Computed values

Q: What does transition-state theory on HSE06-D3(BJ)//r2SCAN+rVV10 give for tetrakis(dimethylamido)hafnium adsorbed on a full inhibitor layer of (dimethylamino)trimethylsilane (bound by SiMe3(NMe2) + H* → SiC3H9* + C2H7N; 3.4 per nm²), less one molecule per cell, on amorphous TiO2 with 4.1×10¹⁴ OH/cm² (in-plane cell area 1.46 nm², pressure of the gas 10 Pa) (remark: not checked against measurements; one patch of a glass that a learned potential made; with estimated vibrations)?
A: The log10(θ) at adsorption-desorption equilibrium for the intact molecule, 250 °C, reactions ignored is -6.8.

Task: estimate the transition-state theory on rev-vdW-DF2//r2SCAN+rVV10 result for HfCl4 adsorbed on a full inhibitor layer of butanethiol (bound by BuSH + OH* → C4H9S* + H2O; 3.3 per nm²), less one molecule per cell, on amorphous HfO2 with 6.7×10¹⁴ OH/cm² (in-plane cell area 1.19 nm², pressure of the gas 10 Pa) (remark: not checked against measurements; one patch of a glass that a learned potential made; with estimated vibrations).
Answer: log10(θ) at adsorption-desorption equilibrium for the intact molecule, 250 °C, reactions ignored 0.0

Task: estimate the transition-state theory on r2SCAN+rVV10 result for MoOCl4 adsorbed on a full inhibitor layer of acetylacetone (enol) (bound by Hacac → C5H7O2* + ½ H2; 3.3 per nm²), less one molecule per cell, on clean Mo(110) surface (in-plane cell area 1.54 nm², pressure of the gas 10 Pa) (remark: not checked against measurements; with estimated vibrations).
Answer: log10(θ) at adsorption-desorption equilibrium for the intact molecule, 400 °C, reactions ignored 0.0

Task: estimate the transition-state theory on rev-vdW-DF2//r2SCAN+rVV10 result for Mo(CO)6 adsorbed on a full inhibitor layer of acetic acid (bound by AcOH + OH* → C2H3O2* + H2O; 5.4 per nm²) on amorphous Al2O3 with 7.2×10¹⁴ OH/cm² (in-plane cell area 1.11 nm², pressure of the gas 10 Pa) (remark: not checked against measurements; one patch of a glass that a learned potential made; the reference layer relaxed to a lower form; the slab has a lower form; with estimated vibrations).
Answer: log10(θ) at adsorption-desorption equilibrium for the intact molecule, 250 °C, reactions ignored -9.5

Q: What does transition-state theory on optB88-vdW//r2SCAN+rVV10 give for (benzene)(1,3-cyclohexadiene)ruthenium adsorbed on a full inhibitor layer of bis(dimethylamino)dimethylsilane (bound by SiMe2(NMe2)2 → SiC4H12N* + C2H6N*; 1.1 per nm²), less one molecule per cell, on TiN(100) (clean surface) (in-plane cell area 1.78 nm², pressure of the gas 10 Pa) (remark: not checked against measurements; with estimated vibrations)?
A: The log10(θ) at adsorption-desorption equilibrium for the intact molecule, 250 °C, reactions ignored is -4.8.

Q: What does transition-state theory on rev-vdW-DF2//r2SCAN+rVV10 give for (cyclopentadienyl)trimethoxohafnium adsorbed on a full inhibitor layer of acetic acid (bound by AcOH → C2H3O2* + ½ H2; 7.4 per nm²), less one molecule per cell, on clean W(110) surface (in-plane cell area 1.48 nm², pressure of the gas 10 Pa) (remark: not checked against measurements; with estimated vibrations)?
A: The log10(θ) at adsorption-desorption equilibrium for the intact molecule, 250 °C, reactions ignored is -13.4.

Q: What does transition-state theory on rev-vdW-DF2//r2SCAN+rVV10 give for butanethiol adsorbed on Ru(0001), with a full layer of H in fcc hollows (1.01 nm² cell, gas at 10 Pa) (remark: not checked against measurements)?
A: The log10(θ) at adsorption-desorption equilibrium for the intact molecule, 250 °C, reactions ignored is -8.1.

Q: What does transition-state theory on optB88-vdW//r2SCAN+rVV10 give for BCl3 adsorbed on bare Si(100), with buckled dimers (p(2×2)) (1.18 nm² cell, gas at 10 Pa) (remark: not checked against measurements)?
A: The log10(θ) at adsorption-desorption equilibrium for the intact molecule, 250 °C, reactions ignored is -2.3.